SevenNet-l3i5 (machine-learned potential) run on Sn2GeSi9 (No. 156) finished: bulk modulus = 69 GPa
DFT (r2SCAN) run on indium gallium aluminum arsenide InGa5AlAs7 (No. 160) finished: volume = 23.6 Å³ per atom